DFT results

Q: What does PBEsol on HSE06 geometries give for Al-site Ni in α-aluminum oxide (R-3c, rhombohedral) (charge 0, spin 1/2, about C1 symmetry, nucleus: O with 3 Al at 1.85 to 1.96 Å and 1 Ni at 1.98 Å, 1.98 Å from the atom with the most spin)?
A: The Fermi contact hyperfine coupling a_iso of ¹⁷O is -34.4 MHz, the ¹⁷O anisotropic HFCC A_aniso (A∥ = A_iso + 2A_aniso) is -11.1 MHz, the oxygen-17 quadrupole coupling constant (QCC) is 2.61 MHz and the Voronoi spin population of the atom is 0.061 electrons.

Q: What does HSE06 hybrid DFT give for a Ta–C defect pair (Ta_Hf–C_O) in ferroelectric orthorhombic hafnia (charge 0, spin 1/2, on the O site with 3 Hf at a mean 2.10 Å, about C1 symmetry, nucleus: O with 2 Hf at 2.05 to 2.16 Å and 1 Ta at 2.11 Å, 2.69 Å from the atom with the most spin) (remark: this charge is never the stable one; the electron may be partly the host's own)?
A: The Fermi contact hyperfine coupling a_iso of ¹⁷O is -9.53 MHz, the ¹⁷O anisotropic HFCC A_aniso (A∥ = A_iso + 2A_aniso) is -6.37 MHz, the oxygen-17 quadrupole coupling constant (QCC) is 2.34 MHz, the nuclear quadrupole coupling asymmetry η is 0.69, the Voronoi spin population of the atom is 0.038 electrons and the atomic s spin population ρs (PAW sphere) is 0.001 electrons.

Task: estimate the PBEsol on HSE06 geometries result for an Y–Hf defect pair (Y_Zr–Hf_Zr) in m-zirconium dioxide (charge +1, spin 1, about C1 symmetry, nucleus: O with 2 Zr at 2.01 to 2.14 Å and 1 Y at 2.17 Å, 2.83 Å from the atom with the most spin).
Answer: Fermi contact hyperfine coupling a_iso of ¹⁷O -2.96 MHz, ¹⁷O anisotropic HFCC A_aniso (A∥ = A_iso + 2A_aniso) -4.82 MHz, oxygen-17 quadrupole coupling constant (QCC) -1.02 MHz and Voronoi spin population of the atom 0.072 electrons